Relaxed structures from a DFT study of interstitial O near the interface of amorphous HfO2 on amorphous In2O3

They can include metastable forms and reference structures, such as a clean host or a free molecule. Learned potentials proposed many of the starting structures, and made any amorphous part.

A periodic cell (Hf40In52O159, charge +1, net moment 1 μB), relaxed in r2SCAN:
251
Lattice="11 0 0 0 11 0 0 0 26.2338" pbc="T T T"
O 10.952 9.464 0.062
O 10.954 4.522 0.162
Hf 5.451 5.575 0.248
O 9.501 7.113 0.206
O 5.828 9.577 0.293
O 3.779 6.553 0.537
In 9.815 0.187 0.618
O 1.064 0.83 0.554
In 1.774 5.72 0.689
O 7.718 0.866 0.763
O 2.647 3.701 0.944
O 2.808 9.702 1.141
In 5.698 0.425 1.405
In 0.722 2.867 1.37
O 6.371 7.309 1.542
In 4.335 8.346 1.485
O 8.607 9.299 1.538
O 3.748 1.326 1.579
O 9.877 1.97 1.869
In 10.646 8.333 1.902
In 7.92 2.887 2.041
O 5.474 4.7 2.037
O 1.434 7.262 2.161
In 2.095 0.164 2.457
O 6.069 2.099 2.634
In 4.151 3.129 2.665
O 0.824 4.701 2.676
O 8.244 4.836 2.816
O 0.143 10.207 3.065
In 7.46 9.204 3.246
O 5.595 10.208 3.208
O 1.329 1.959 3.279
In 6.484 5.973 3.366
O 4.223 7.546 3.45
In 10.092 5.369 3.631
O 9.948 7.488 3.728
In 2.352 6.52 3.846
In 10.236 1.437 3.903
O 8.205 2.063 4.088
O 3.393 4.554 4.116
O 7.106 7.612 4.435
O 2.642 10.578 4.498
In 6.306 0.974 4.561
O 4.3 2.045 4.616
In 1.5 3.63 4.597
O 10.372 3.448 4.73
In 4.222 9.096 4.888
O 7.9 10.458 4.864
In 0.749 9.624 5.046
O 6.375 5.018 5.344
O 2.207 8.088 5.344
O 1.144 5.613 5.437
In 8.258 3.582 5.576
In 8.89 7.561 5.615
O 10.668 0.5 5.687
O 9.147 5.515 5.656
In 4.75 3.745 5.779
In 3.157 0.915 6.115
O 5.067 10.729 6.148
O 6.64 2.393 6.221
O 1.779 2.597 6.399
O 10.317 8.911 6.457
In 8.945 10.569 6.643
O 4.596 7.95 6.668
In 10.713 4.982 6.983
In 2.613 6.793 7.027
In 5.999 6.346 7.118
O 4.142 5.234 7.179
O 7.54 7.904 7.164
O 4.168 2.371 7.443
O 9.595 3.134 7.405
In 0.298 1.61 7.52
O 1.85 10.924 7.593
In 5.951 1.385 7.885
In 5.703 9.344 7.911
O 1.546 5.08 8.062
O 7.367 10.78 8.056
O 10.052 6.479 8.293
O 10.083 0.128 8.381
In 2.925 3.643 8.519
O 7.257 5.144 8.563
O 1.665 7.733 8.6
In 0.341 9.309 8.581
O 4.674 10.965 9.009
In 8.239 7.18 9.073
O 5.939 7.636 9.114
O 1.485 2.189 9.341
In 8.681 3.498 9.34
In 2.634 0.367 9.601
O 6.596 2.382 9.612
In 0.675 6.078 9.695
O 9.536 8.873 9.681
O 10.456 4.353 9.94
In 8.596 10.814 9.994
O 4.018 4.242 10.139
In 6.018 4.488 10.165
O 1.325 10.003 10.445
O 9.312 1.811 10.625
O 6.659 10.006 10.818
In 5.561 0.813 10.885
In 0.347 2.89 11.088
O 7.915 7.304 11.177
O 3.564 7.438 11.249
In 5.672 8.001 11.172
O 3.583 1.15 11.338
O 7.826 4.262 11.285
O 0.452 7.162 11.437
O 1.657 4.741 11.519
O 5.727 5.893 11.73
In 9.682 8.273 11.804
In 1.991 8.612 11.858
In 3.645 5.422 11.955
O 9.028 10.288 12.061
In 8.275 2.589 12.43
O 6.731 1.183 12.512
O 0.956 1.597 12.736
In 7.668 5.862 12.732
O 10.229 3.685 12.866
In 0.223 5.517 12.942
In 3.037 2.242 13.057
O 4.455 3.706 13.107
O 5.837 8.675 13.194
In 7.202 10.254 13.237
In 10.499 0 13.317
O 0.212 9.051 13.293
O 9.501 6.795 13.401
O 3.123 9.068 13.558
O 9.275 1.572 14.016
O 7.21 3.495 14.169
O 1.613 3.93 14.223
O 3.982 6.09 14.165
O 3.66 1.012 14.612
Hf 0.131 2.661 14.605
O 6.719 6.031 14.571
O 0.789 6.437 14.74
Hf 4.533 8.097 14.722
O 8.746 9.294 14.687
Hf 5.404 4.329 14.798
In 2.252 10.427 14.835
O 0.512 0.55 15.137
Hf 10.452 8.036 15.122
O 6.905 0.358 15.159
Hf 2.439 5.514 15.527
Hf 7.95 2.216 15.615
O 9.701 3.653 15.649
O 1.21 8.825 15.738
O 3.605 3.864 15.934
O 6.189 8.431 15.853
O 3.873 9.755 16.093
Hf 4.94 0.625 16.2
O 5.915 2.611 16.263
O 9.253 6.548 16.271
O 3.357 7.185 16.345
Hf 7.17 6.84 16.435
Hf 8.089 10.076 16.492
O 9.148 0.836 16.597
O 0.905 2.451 16.611
O 5.723 5.367 16.707
O 10.059 9.38 16.907
Hf 9.424 4.75 17.291
Hf 0.104 0.762 17.399
O 1.758 5.064 17.384
Hf 2.295 8.528 17.4
O 8.061 3.248 17.471
O 6.26 10.713 17.491
O 3.678 1.177 17.635
Hf 2.588 3.123 17.647
O 7.84 8.365 17.793
O 1.552 10.419 17.878
Hf 6.26 3.994 17.999
O 7.676 5.628 18.248
O 0.685 7.494 18.166
O 4.419 3.446 18.563
O 10.628 4.446 18.804
Hf 9.932 8.62 18.806
O 8.499 10.378 18.831
O 10.1 1.552 19.045
O 1.511 1.666 18.967
Hf 6.59 9.677 19.14
O 3.178 9.01 19.252
Hf 2.94 0.147 19.375
Hf 1.241 5.821 19.382
O 5.852 7.84 19.449
O 2.143 3.878 19.65
O 3.201 6.212 19.619
O 9.136 7.148 19.915
O 4.98 10.732 19.907
Hf 0.256 2.925 20.142
O 6.171 4.48 20.08
Hf 7.191 6.411 20.198
O 10.537 9.87 20.251
Hf 8.958 0.596 20.425
Hf 4.103 3.677 20.522
O 7.217 1.782 20.552
Hf 4.054 7.627 20.559
O 0.612 7.394 20.706
O 3.67 1.703 20.807
O 7.203 10.254 21.081
O 0.314 4.911 21.192
O 1.966 10.738 21.218
O 9.588 2.491 21.336
O 8.416 5.178 21.371
Hf 5.641 0.765 21.527
O 5.523 6.594 21.602
Hf 0.902 9.082 21.746
Hf 7.476 3.458 21.796
Hf 9.963 6.517 21.842
O 7.763 7.713 21.942
O 3.204 4.719 22.002
O 1.069 2.478 22.06
O 5.405 2.861 22.116
O 2.865 8.007 22.135
O 9.379 0.112 22.379
O 10.075 8.518 22.63
O 4.298 10.867 22.731
Hf 2.501 1.039 22.821
Hf 8.109 9.549 22.918
Hf 1.38 4.449 23.044
Hf 10.232 1.735 23.298
O 6.559 4.687 23.288
O 0.607 6.405 23.297
O 8.14 2.565 23.416
Hf 6.677 6.693 23.375
O 6.785 0.189 23.531
Hf 4.509 4.379 23.612
O 0.839 0.515 23.792
O 3.093 2.788 23.784
O 10.361 3.876 23.822
O 9.059 6.404 23.824
O 1.226 8.986 23.858
Hf 2.722 7.292 24.105
O 6.444 8.667 24.111
O 4.754 6.383 24.17
O 2.601 5.229 24.475
O 0.436 3.299 24.615
Hf 5.082 10.321 24.56
Hf 10.534 7.89 24.686
O 8.813 9.168 24.837
O 3.176 0.42 24.866
O 3.599 8.911 24.956
O 9.391 1.147 25.051
Hf 7.451 1.791 25.129
O 4.969 3.877 25.529
In 9.043 5.143 25.546
O 7.076 6.385 25.503
O 5.499 1.15 25.558
O 1.311 7.325 25.643
Hf 1.825 10.088 25.574
In 3.535 2.26 25.855
O 7.838 3.559 26.176
Hf 7.547 8.292 26.221

A periodic cell (Hf40In52O159, charge +2), relaxed in r2SCAN:
251
Lattice="11 0 0 0 11 0 0 0 26.2338" pbc="T T T"
Hf 7.518 8.297 -0.002
O 10.943 9.472 0.059
Hf 5.4 5.611 0.221
O 9.431 7.189 0.231
O 5.789 9.594 0.296
O 1.06 0.821 0.483
O 3.701 6.573 0.503
In 9.721 0.14 0.582
O 7.668 0.865 0.724
O 10.746 4.667 0.658
In 1.675 5.714 0.799
O 2.572 3.713 0.921
In 0.635 2.823 1.12
O 2.783 9.741 1.152
In 5.669 0.441 1.391
O 6.324 7.33 1.536
In 4.285 8.351 1.468
O 3.739 1.363 1.556
O 8.575 9.341 1.552
O 9.851 1.911 1.813
In 10.618 8.395 1.908
In 7.921 2.878 2.016
O 5.412 4.726 2.008
O 1.475 7.442 2.152
In 2.081 0.231 2.443
O 6.068 2.113 2.624
In 4.134 3.142 2.67
O 8.169 4.808 2.874
O 1.085 5.04 2.926
O 1.32 2.08 3.144
O 0.131 10.274 3.075
In 7.408 9.216 3.242
O 5.56 10.226 3.207
In 6.399 5.985 3.36
O 4.225 7.535 3.443
In 10.076 5.354 3.455
O 9.961 7.465 3.68
In 10.282 1.449 3.841
In 2.339 6.557 3.874
O 8.242 2.054 4.066
O 3.486 4.544 4.179
O 7.111 7.603 4.411
In 6.323 0.995 4.534
O 2.641 10.618 4.463
O 4.329 2.023 4.616
O 10.412 3.496 4.588
In 1.546 3.669 4.592
In 4.209 9.107 4.867
O 7.867 10.45 4.87
In 0.768 9.666 5.048
O 6.402 5.029 5.347
O 2.216 8.135 5.351
In 8.292 3.624 5.497
O 9.241 5.522 5.624
O 1.324 5.625 5.619
In 8.903 7.548 5.557
O 10.666 0.53 5.663
In 4.78 3.737 5.789
In 3.174 0.918 6.093
O 5.079 10.711 6.144
O 6.681 2.413 6.196
O 1.787 2.587 6.367
O 10.318 8.907 6.433
O 4.612 7.916 6.633
In 8.957 10.578 6.614
In 10.774 5.003 6.98
In 2.65 6.746 7.028
In 6.031 6.332 7.094
O 7.575 7.874 7.142
O 4.197 5.199 7.254
O 4.183 2.342 7.439
O 9.646 3.16 7.372
In 0.31 1.613 7.5
O 1.856 10.902 7.544
In 5.984 1.361 7.826
In 5.723 9.332 7.845
O 7.396 10.76 8.063
O 1.565 5.021 8.159
O 10.104 0.118 8.358
O 10.083 6.432 8.364
In 2.963 3.608 8.54
In 0.343 9.285 8.54
O 7.288 5.15 8.57
O 1.651 7.687 8.583
O 4.707 10.941 8.968
In 8.248 7.184 9.066
O 5.961 7.655 9.091
O 1.496 2.152 9.339
In 8.691 3.492 9.305
In 2.656 0.326 9.536
O 6.624 2.381 9.552
O 9.549 8.864 9.677
In 0.721 6.03 9.757
O 10.435 4.341 10.001
In 8.645 10.812 9.983
In 6.022 4.476 10.134
O 4.036 4.137 10.202
O 1.344 9.97 10.377
O 9.317 1.81 10.606
In 5.589 0.827 10.798
O 6.648 9.997 10.87
In 0.359 2.837 11.096
In 5.662 7.995 11.131
O 7.911 7.311 11.172
O 3.547 7.438 11.227
O 3.612 1.052 11.287
O 7.805 4.247 11.287
O 1.656 4.744 11.523
O 0.445 7.148 11.462
O 5.71 5.897 11.689
In 9.683 8.272 11.805
In 1.959 8.622 11.828
In 3.645 5.4 11.956
O 9.008 10.284 12.064
In 8.293 2.58 12.42
O 6.7 1.22 12.47
In 7.655 5.857 12.696
O 1.037 1.65 12.781
O 10.219 3.671 12.865
In 3.102 2.154 12.969
In 0.227 5.505 12.969
O 4.436 3.679 13.117
O 5.818 8.633 13.179
In 7.125 10.273 13.162
O 0.226 9.018 13.304
O 9.483 6.779 13.408
O 3.092 9.053 13.535
In 10.271 10.819 13.626
O 9.272 1.577 14.03
O 3.934 6.089 14.134
O 7.207 3.413 14.196
O 1.537 4.041 14.259
O 6.679 5.944 14.528
O 3.702 0.966 14.573
Hf 0.161 2.651 14.57
Hf 4.456 8.068 14.676
O 8.839 9.373 14.656
Hf 5.402 4.241 14.804
O 0.795 6.469 14.781
In 2.235 10.441 14.784
O 6.925 0.309 15.128
O 0.524 0.561 15.182
Hf 10.431 7.948 15.158
Hf 2.438 5.489 15.534
Hf 7.967 2.167 15.641
O 9.693 3.575 15.68
O 6.237 8.396 15.655
O 1.139 8.908 15.787
O 3.6 3.828 15.92
O 3.849 9.731 16.087
Hf 4.944 0.618 16.198
O 9.171 6.435 16.206
O 5.91 2.562 16.266
O 3.358 7.194 16.322
Hf 7.14 6.75 16.386
Hf 8.082 10.023 16.498
O 9.197 0.738 16.612
O 0.949 2.491 16.596
O 5.708 5.304 16.7
O 9.902 8.993 16.969
Hf 9.402 4.702 17.303
Hf 0.142 0.857 17.443
O 1.821 5.064 17.412
Hf 2.358 8.572 17.39
O 8.051 3.192 17.506
O 6.298 10.76 17.487
O 3.621 1.116 17.598
Hf 2.611 3.125 17.662
O 7.503 8.362 17.651
Hf 6.269 3.968 18.035
O 1.365 10.348 18.029
O 7.665 5.614 18.246
O 0.817 7.46 18.15
O 4.446 3.369 18.577
O 10.652 4.475 18.786
O 8.573 10.236 18.847
O 10.082 1.591 19.046
O 1.517 1.688 18.967
Hf 10.225 8.639 19
O 3.239 9.033 19.215
Hf 6.597 9.691 19.15
Hf 2.951 0.153 19.409
Hf 1.291 5.823 19.382
O 5.845 7.885 19.525
O 2.166 3.888 19.652
O 3.232 6.235 19.658
O 9.091 7.273 19.861
O 5 10.773 19.901
O 6.156 4.51 20.085
Hf 0.255 2.961 20.153
Hf 7.182 6.441 20.216
Hf 8.979 0.576 20.444
O 10.573 10.01 20.412
O 7.235 1.793 20.547
Hf 4.114 3.676 20.538
O 0.525 7.543 20.631
Hf 4.053 7.659 20.615
O 3.656 1.703 20.824
O 7.22 10.262 21.077
O 0.328 4.962 21.179
O 2.03 10.707 21.215
O 9.604 2.512 21.346
O 8.451 5.2 21.323
Hf 5.667 0.776 21.549
O 5.52 6.627 21.632
Hf 7.505 3.474 21.784
Hf 9.952 6.565 21.866
Hf 0.924 9.142 21.873
O 1.088 2.503 22.024
O 3.21 4.72 21.994
O 7.796 7.694 21.967
O 5.424 2.861 22.103
O 2.824 8.011 22.172
O 9.311 0.169 22.418
O 10.06 8.557 22.68
O 4.298 10.858 22.719
Hf 2.52 1.059 22.797
Hf 8.102 9.58 22.939
Hf 1.369 4.433 23.067
O 6.558 4.707 23.248
O 0.61 6.439 23.246
Hf 10.249 1.79 23.32
O 8.157 2.617 23.419
Hf 6.693 6.7 23.412
O 6.76 0.217 23.512
O 0.824 0.43 23.646
Hf 4.513 4.396 23.596
O 3.122 2.793 23.759
O 9.072 6.395 23.857
O 1.218 8.948 23.943
O 10.419 3.912 23.986
O 6.428 8.687 24.109
O 4.756 6.385 24.204
Hf 2.689 7.275 24.173
O 2.596 5.215 24.452
O 0.534 3.125 24.579
Hf 5.063 10.332 24.56
Hf 10.487 7.901 24.725
O 3.152 0.45 24.838
O 8.782 9.222 24.865
O 3.573 8.922 24.988
O 9.381 1.183 25.052
Hf 7.43 1.831 25.117
O 5.474 1.169 25.533
O 4.967 3.892 25.514
O 7.064 6.394 25.513
In 9.119 5.134 25.646
Hf 1.816 10.134 25.579
O 1.218 7.211 25.657
In 3.531 2.298 25.838
O 7.815 3.569 26.18

A periodic cell (Hf40In52O159), relaxed in r2SCAN:
251
Lattice="11 0 0 0 11 0 0 0 26.2338" pbc="T T T"
O 10.884 9.503 0.023
Hf 7.696 8.136 0.213
Hf 5.482 5.526 0.311
O 9.511 7.181 0.294
O 5.816 9.483 0.256
O 3.79 6.476 0.544
In 9.789 0.214 0.627
O 1.065 0.853 0.555
O 7.708 0.856 0.743
O 10.739 4.572 0.703
In 1.647 5.742 0.808
O 2.724 3.671 1.097
O 2.776 9.716 1.104
In 5.714 0.357 1.393
In 0.75 2.866 1.38
In 4.276 8.313 1.422
O 3.784 1.273 1.592
O 6.445 7.212 1.634
O 8.637 9.359 1.671
O 9.89 1.937 1.885
In 10.682 8.396 1.938
In 7.933 2.864 2.025
O 5.534 4.641 2.077
O 1.498 7.397 2.162
In 2.129 0.172 2.463
O 6.097 2.045 2.634
In 4.174 3.084 2.713
O 1.085 4.899 2.923
O 8.198 4.713 3.047
O 0.184 10.238 3.106
O 5.609 10.188 3.238
O 1.37 1.992 3.276
In 7.46 9.187 3.341
In 6.449 5.951 3.443
O 4.239 7.529 3.413
In 10.122 5.335 3.515
O 9.959 7.448 3.708
In 10.289 1.421 3.908
In 2.355 6.504 3.855
O 8.251 1.997 4.089
O 3.515 4.533 4.214
O 7.123 7.581 4.504
O 2.683 10.585 4.501
In 6.342 0.97 4.566
O 4.352 2.007 4.654
O 10.434 3.453 4.664
In 1.574 3.645 4.658
In 4.243 9.073 4.871
O 7.887 10.436 4.942
In 0.807 9.637 5.08
O 2.244 8.092 5.34
O 6.411 5.023 5.413
In 8.296 3.609 5.471
O 1.301 5.612 5.608
In 8.944 7.518 5.63
O 10.702 0.493 5.707
O 9.251 5.496 5.65
In 4.797 3.727 5.828
In 3.2 0.891 6.138
O 6.696 2.404 6.223
O 5.096 10.699 6.178
O 1.822 2.567 6.427
O 10.356 8.895 6.461
O 4.626 7.918 6.651
In 8.985 10.55 6.666
In 10.764 4.972 7.016
In 2.641 6.741 7.033
In 6.031 6.342 7.146
O 7.592 7.89 7.186
O 4.193 5.202 7.268
O 9.651 3.123 7.399
In 0.323 1.6 7.535
O 4.207 2.341 7.473
O 1.877 10.894 7.595
In 6.003 1.367 7.872
In 5.725 9.331 7.892
O 7.401 10.763 8.083
O 1.574 5.026 8.155
O 10.092 6.479 8.313
O 10.12 0.105 8.397
In 2.97 3.614 8.556
O 7.292 5.144 8.591
O 1.701 7.707 8.604
In 0.366 9.272 8.582
O 4.703 10.95 9.015
In 8.273 7.169 9.089
O 5.952 7.638 9.116
In 8.699 3.49 9.32
O 1.506 2.159 9.361
In 2.658 0.338 9.598
O 6.63 2.375 9.603
In 0.704 6.065 9.726
O 9.561 8.861 9.697
O 10.447 4.358 9.972
In 8.62 10.804 9.996
O 4.049 4.168 10.201
In 6.038 4.48 10.171
O 1.341 9.984 10.445
O 9.328 1.804 10.621
O 6.675 9.997 10.847
In 5.579 0.81 10.868
In 0.352 2.881 11.084
O 7.923 7.301 11.187
In 5.681 7.996 11.171
O 3.598 1.114 11.342
O 7.836 4.26 11.291
O 3.571 7.425 11.251
O 1.668 4.732 11.53
O 0.462 7.154 11.457
O 5.736 5.889 11.732
In 9.689 8.269 11.816
In 2 8.602 11.86
In 3.657 5.413 11.964
O 9.037 10.289 12.059
In 8.283 2.586 12.42
O 6.731 1.192 12.504
O 0.964 1.597 12.737
In 7.674 5.852 12.74
O 10.23 3.68 12.866
In 3.045 2.231 13.034
In 0.228 5.508 12.951
O 4.452 3.699 13.12
O 5.833 8.67 13.194
In 7.196 10.254 13.217
In 10.498 -0.001 13.32
O 0.211 9.052 13.292
O 9.503 6.788 13.408
O 3.124 9.075 13.552
O 9.273 1.572 14.01
O 7.21 3.501 14.162
O 1.596 3.947 14.225
O 3.981 6.091 14.162
O 3.652 1.019 14.605
Hf 0.127 2.663 14.601
O 6.718 6.031 14.576
O 0.787 6.448 14.743
Hf 4.529 8.101 14.719
O 8.741 9.296 14.67
Hf 5.401 4.33 14.801
In 2.249 10.434 14.827
O 6.897 0.361 15.143
O 0.508 0.553 15.132
Hf 10.445 8.038 15.123
Hf 2.434 5.518 15.524
Hf 7.942 2.217 15.604
O 9.691 3.652 15.642
O 1.205 8.836 15.723
O 6.179 8.433 15.849
O 3.594 3.865 15.926
O 3.869 9.762 16.08
Hf 4.931 0.63 16.193
O 5.907 2.615 16.25
O 9.242 6.545 16.267
O 3.349 7.192 16.337
Hf 7.157 6.842 16.441
Hf 8.083 10.079 16.474
O 9.141 0.839 16.581
O 0.895 2.456 16.601
O 5.708 5.367 16.706
O 10.053 9.383 16.888
Hf 9.409 4.75 17.284
Hf 0.093 0.765 17.389
O 1.744 5.068 17.373
Hf 2.274 8.526 17.389
O 8.051 3.242 17.462
O 6.253 10.723 17.476
O 3.672 1.179 17.631
Hf 2.574 3.132 17.639
O 7.846 8.372 17.756
O 1.532 10.424 17.868
Hf 6.254 3.995 17.996
O 0.663 7.491 18.141
O 7.664 5.623 18.244
O 4.404 3.465 18.538
O 10.616 4.45 18.79
Hf 9.914 8.615 18.794
O 8.487 10.376 18.805
O 10.091 1.546 19.032
O 1.504 1.678 18.951
Hf 6.575 9.665 19.112
O 3.169 9.042 19.204
Hf 2.927 0.155 19.37
Hf 1.215 5.826 19.379
O 5.847 7.827 19.37
O 2.136 3.892 19.636
O 3.153 6.271 19.586
O 9.076 7.193 19.913
O 4.967 10.701 19.913
Hf 0.243 2.923 20.129
O 6.159 4.454 20.08
Hf 7.169 6.391 20.22
O 10.513 9.877 20.236
Hf 8.951 0.573 20.411
Hf 4.092 3.66 20.505
Hf 4.04 7.674 20.514
O 7.209 1.761 20.553
O 0.536 7.398 20.67
O 3.679 1.698 20.779
O 7.193 10.206 21.051
O 0.29 4.887 21.194
O 1.924 10.754 21.21
O 9.574 2.465 21.319
O 8.471 5.119 21.271
Hf 5.643 0.746 21.533
O 5.496 6.642 21.506
Hf 0.854 9.088 21.728
Hf 7.498 3.455 21.778
Hf 9.938 6.502 21.855
O 1.086 2.462 22.005
O 3.229 4.694 21.985
O 7.821 7.565 22.014
O 5.412 2.835 22.13
O 2.812 8.094 22.058
O 9.335 0.084 22.358
O 10.039 8.499 22.652
O 4.257 10.916 22.724
Hf 2.483 1.057 22.818
Hf 8.053 9.531 22.884
Hf 1.322 4.401 23.047
O 6.545 4.771 23.175
O 0.738 6.433 23.201
Hf 10.21 1.754 23.278
Hf 6.483 6.798 23.381
O 6.775 0.276 23.503
O 8.156 2.664 23.454
Hf 4.562 4.314 23.545
O 6.156 8.812 23.646
O 0.827 0.596 23.841
O 3.061 2.81 23.78
O 1.166 9.032 23.843
O 10.595 3.652 23.9
O 9.273 6.278 23.93
O 4.566 6.389 23.949
Hf 2.637 7.368 24.025
O 2.726 5.25 24.49
Hf 5.043 10.319 24.538
Hf 10.486 7.863 24.714
O 8.581 9.008 24.806
O 3.155 0.456 24.866
O 3.526 8.936 24.927
O 9.358 1.096 25.018
Hf 7.428 1.759 25.103
O 1.593 4.593 25.114
In 9.408 4.729 25.35
O 6.875 6.543 25.425
O 4.989 3.885 25.49
O 5.487 1.14 25.57
O 1.275 7.301 25.618
Hf 1.776 10.145 25.555
In 3.532 2.281 25.889
O 7.844 3.549 26.158

A periodic cell (Hf40In52O159, charge +2, net moment 2 μB), relaxed in r2SCAN:
251
Lattice="11 0 0 0 11 0 0 0 26.2338" pbc="T T T"
O 10.929 9.505 0.007
O 0.214 4.402 0.152
Hf 7.772 8.15 0.189
Hf 5.789 5.321 0.33
O 9.603 7.24 0.269
O 5.9 9.462 0.251
O 9.945 4.674 0.457
In 2.095 5.731 0.486
O 4.112 6.403 0.507
In 9.868 0.238 0.623
O 1.115 0.793 0.633
O 7.74 0.892 0.755
O 2.729 3.679 1.002
O 2.885 9.591 1.151
In 5.726 0.312 1.409
In 4.474 8.233 1.423
O 3.769 1.259 1.615
In 0.869 2.809 1.553
O 6.614 7.16 1.647
O 8.703 9.382 1.643
O 9.94 1.996 1.908
In 10.772 8.275 1.878
In 7.926 2.834 2.055
O 1.538 7.086 2.057
O 5.617 4.555 2.15
In 2.174 0.052 2.498
O 6.108 1.956 2.673
In 4.227 3.025 2.724
O 0.902 4.592 2.864
O 0.282 10.054 3.076
O 8.194 4.63 3.21
O 5.633 10.086 3.213
In 7.542 9.151 3.304
O 1.383 1.831 3.4
O 4.345 7.387 3.406
In 6.394 5.973 3.49
In 10.133 5.297 3.653
O 9.993 7.404 3.698
In 2.403 6.37 3.78
In 10.275 1.394 3.968
O 8.254 1.923 4.085
O 3.473 4.467 4.157
O 7.123 7.596 4.52
O 2.727 10.48 4.54
In 6.352 0.888 4.594
O 4.34 1.969 4.665
In 1.569 3.546 4.681
In 4.298 8.984 4.847
O 10.415 3.378 4.866
O 7.928 10.372 4.941
In 0.822 9.514 5.064
O 2.28 7.967 5.246
In 8.224 3.615 5.402
O 6.369 5.018 5.435
O 1.257 5.537 5.534
In 8.924 7.501 5.614
O 10.732 0.381 5.708
O 9.236 5.481 5.743
In 4.791 3.676 5.834
In 3.212 0.823 6.149
O 6.689 2.385 6.204
O 5.137 10.666 6.164
O 1.835 2.519 6.474
O 10.386 8.79 6.491
O 4.627 7.891 6.657
In 9.008 10.464 6.68
In 10.78 4.801 6.986
In 2.615 6.676 6.965
O 4.15 5.16 7.236
In 6.005 6.307 7.181
O 7.623 7.821 7.225
In 0.317 1.538 7.547
O 4.22 2.293 7.476
O 9.665 3.034 7.501
O 1.888 10.86 7.626
In 6.025 1.335 7.864
In 5.724 9.306 7.902
O 1.548 4.964 8.136
O 7.417 10.728 8.077
O 10.127 0.042 8.413
In 2.963 3.558 8.537
O 10.049 6.161 8.521
O 1.639 7.628 8.523
O 7.243 5.119 8.614
In 0.403 9.267 8.611
O 4.709 10.922 9.001
In 8.215 7.122 9.149
O 5.926 7.611 9.125
In 8.647 3.469 9.326
O 1.472 2.146 9.384
In 2.668 0.325 9.611
O 6.622 2.351 9.6
O 9.572 8.775 9.67
In 0.885 6.032 9.792
O 10.349 4.492 10.027
In 8.633 10.763 9.989
O 4.003 4.178 10.187
In 5.996 4.445 10.201
O 1.375 9.942 10.437
O 9.353 1.826 10.612
O 6.685 9.97 10.826
In 5.593 0.775 10.852
In 0.326 2.861 11.085
O 7.894 7.3 11.222
O 3.521 7.4 11.237
In 5.647 7.977 11.181
O 3.618 1.101 11.324
O 7.802 4.247 11.291
O 1.637 4.717 11.491
O 0.472 7.146 11.474
O 5.712 5.878 11.744
In 9.69 8.249 11.811
In 1.988 8.606 11.915
In 3.638 5.405 11.985
O 9.051 10.282 12.029
In 8.269 2.583 12.417
O 6.735 1.177 12.49
O 0.972 1.609 12.763
O 10.219 3.684 12.811
In 7.656 5.837 12.759
In 3.05 2.204 13.006
In 0.21 5.514 12.969
O 4.42 3.702 13.121
O 5.818 8.678 13.182
In 7.191 10.247 13.206
O 0.212 9.046 13.294
O 9.487 6.791 13.415
In 10.407 10.949 13.437
O 3.138 9.096 13.57
O 9.265 1.603 14.013
O 7.193 3.534 14.149
O 1.551 4.021 14.218
O 3.966 6.11 14.161
O 3.656 1.033 14.601
Hf 0.133 2.678 14.589
O 6.682 6.066 14.582
O 8.785 9.4 14.632
O 0.778 6.49 14.749
Hf 4.538 8.123 14.733
Hf 5.377 4.354 14.803
In 2.248 10.465 14.83
O 6.887 0.39 15.139
Hf 10.449 8.053 15.131
O 0.502 0.577 15.159
Hf 2.422 5.552 15.527
Hf 7.932 2.246 15.599
O 9.683 3.684 15.611
O 1.199 8.874 15.723
O 6.223 8.492 15.822
O 3.571 3.891 15.922
O 3.868 9.786 16.095
Hf 4.927 0.659 16.193
O 5.894 2.647 16.249
O 9.217 6.575 16.255
O 3.354 7.221 16.34
Hf 7.147 6.869 16.445
Hf 8.066 10.107 16.473
O 9.129 0.866 16.585
O 0.881 2.499 16.595
O 5.692 5.393 16.708
O 10.028 9.388 16.879
Hf 9.408 4.773 17.262
Hf 0.081 0.817 17.399
O 8.048 3.273 17.448
O 1.732 5.104 17.376
Hf 2.279 8.569 17.378
O 6.251 10.763 17.481
O 3.652 1.22 17.621
Hf 2.564 3.165 17.642
O 7.827 8.404 17.778
O 1.507 10.457 17.876
Hf 6.241 4.013 17.988
O 0.666 7.531 18.128
O 7.655 5.644 18.228
O 4.389 3.509 18.55
O 10.6 4.495 18.79
Hf 9.92 8.664 18.791
O 8.482 10.417 18.816
O 1.478 1.716 18.95
O 10.064 1.608 19.046
Hf 6.573 9.715 19.121
O 3.163 9.068 19.206
Hf 2.908 0.196 19.354
Hf 1.206 5.866 19.357
O 5.835 7.876 19.375
O 2.109 3.925 19.641
O 3.166 6.255 19.588
O 9.107 7.187 19.866
O 4.946 10.768 19.883
Hf 0.221 2.974 20.134
O 6.169 4.478 20.075
Hf 7.168 6.435 20.164
O 10.5 9.935 20.243
Hf 8.93 0.634 20.419
Hf 4.067 3.747 20.513
Hf 4.036 7.684 20.488
O 7.185 1.835 20.568
O 0.551 7.458 20.656
O 3.677 1.763 20.765
O 7.163 10.303 21.062
O 0.279 4.955 21.191
O 1.943 10.8 21.207
O 8.413 5.182 21.31
O 9.535 2.542 21.353
Hf 5.582 0.83 21.48
O 5.497 6.61 21.479
Hf 0.863 9.145 21.716
Hf 7.439 3.517 21.772
Hf 9.915 6.589 21.788
O 7.78 7.677 21.91
O 1.063 2.503 22.005
O 3.156 4.745 22.009
O 2.813 8.108 22.025
O 5.367 2.932 22.144
O 9.317 0.169 22.372
O 10.036 8.567 22.621
O 4.288 10.98 22.74
Hf 2.461 1.087 22.83
Hf 8.072 9.578 22.868
Hf 1.28 4.477 23.038
O 0.641 6.488 23.239
Hf 10.245 1.803 23.281
O 6.54 4.796 23.296
Hf 6.492 6.844 23.317
O 6.825 0.332 23.576
O 8.169 2.85 23.563
Hf 4.446 4.417 23.608
O 6.193 8.845 23.647
O 0.8 0.628 23.805
O 2.98 2.834 23.831
O 9.152 6.385 23.789
O 1.194 9.055 23.817
O 10.64 3.732 23.943
O 4.57 6.46 23.89
Hf 2.658 7.335 23.952
O 2.506 5.254 24.53
Hf 5.041 10.304 24.53
Hf 10.517 7.871 24.674
In 8.793 4.628 24.773
O 8.629 9.04 24.783
O 3.124 0.4 24.87
O 3.581 8.891 24.901
O 9.384 1.197 25.052
Hf 7.402 1.689 25.108
O 6.993 6.514 25.388
O 4.899 3.887 25.501
O 5.46 1.102 25.62
O 1.363 7.412 25.619
Hf 1.85 10.009 25.614
In 3.53 2.214 25.877
O 7.511 3.628 26.197
